1. Ru₃NbTaTi [Amm2]: r²SCAN unit cell dimension a 3.063 Å, lattice parameter b 4.421 Å, lattice parameter c 13.59 Å, crystallographic density D_x 11.28 g/cm3, average nearest-neighbor distance ⟨d_NN⟩ 2.654 Å, shortest bond length from Ti to its first coordination sphere 2.613 Å
2. Cu₃Pt [Pm-3m], on the lattice of PtNi3: LDA (VWN) (remark: doubtful) average Fermi velocity 5.992 10⁵ m/s